Simulation summary

SnGe7SeTe7 in P1, neutral Te vacancy (VTe) (site 2 of 7), supercell size: 32 atoms by DFT (PBEsol) (remark: doubtful: a label or description may not fit the structure that was computed) → calculated gap between filled and empty levels 0.000 eV
Al6PAs3Sb2 in Pm, neutral Sb vacancy (site 2 of 2), 24-atom cell by LAK → calculated gap between filled and empty levels 0.000 eV
perovskite ZnGeO3 in Pnma, Pt substituting for Zn (PtZn), 1/8 substitution by optB88-vdW → calculated gap between filled and empty levels 0.312 eV
zirconium palladium sulfide (Zr2PdS4) in I4_1/amd, neutral S self-interstitial (S(i)), supercell size: 28 atoms by HSE06 hybrid DFT → calculated gap between filled and empty levels 0.000 eV
Eu3B2O6 in R-3c, neutral Eu vacancy (VEu), supercell size: 44 atoms by HSE06 hybrid DFT (remark: doubtful: the k-mesh, or the interpolation on it, may be too coarse) → calculated gap between filled and empty levels 0.102 eV
silver iron zirconium fluoride (AgFeZr2F11) in C2/m, Hf substituting for Zr (HfZr), 1/4 substitution by MN15 → calculated gap between filled and empty levels 6.045 eV, net spin moment of the cell 8 μB, largest spin moment on one atom 3.761 μB
MnCu2SiSe4 in I-42m, B substituting for Si (BSi), 1/4 substitution by r2SCANh → calculated gap between filled and empty levels 0.000 eV, net spin moment of the cell 19 μB, largest spin moment on one atom 4.434 μB
Ga3InPAs3 in R3m by DFT (PBEsol) → calculated gap between filled and empty levels 0.018 eV
2H-MoTe2 in P6_3/mmc, Sc substituting for Mo (ScMo), 1/8 substitution by HSE06 hybrid DFT → calculated gap between filled and empty levels 0.113 eV, net spin moment of the cell 3 μB, largest spin moment on one atom 0.847 μB
alpha-PbO2 in Pbcn, Nb substituting for Pb (NbPb), 12.5% Nb-doped by DFT-LDA → calculated gap between filled and empty levels 0.000 eV
monoclinic As2Te3 by PBEsol+SOC → calculated gap between filled and empty levels 0.181 eV
Sr-Mg-Bi compound SrMg5Bi4 in P-3m1 by DFT (PBEsol) → calculated gap between filled and empty levels 0.141 eV
Al5Ga3N4P4 in Pm, neutral Ga vacancy (VGa) (next to 3 N), supercell size: 32 atoms by vdW-DF3-opt2 → calculated gap between filled and empty levels 0.000 eV
chalcopyrite SnCdAs2 by HSEsol → calculated gap between filled and empty levels 0.095 eV
ZnCu2SiSSe3 in P1, neutral Se vacancy (VSe) (site 1 of 2), supercell size: 40 atoms by B3PW91 → calculated gap between filled and empty levels 1.435 eV
ordered ZnSe0.375Te0.625 in P3m1, Sb substituting for Te (SbTe) (site 5 of 5), 1/15 substitution by r2SCAN meta-GGA → calculated gap between filled and empty levels 0.000 eV